Calculated properties

## monoclinic SnSSe (P2/m), nanosheet, 1 ML
LDA results
EA: 5.76 eV

## tetragonal calcium tungstate (I41/a), (001) slab, thickness t = 11.5 Å
GGA-PBE results
EA: 3.63 eV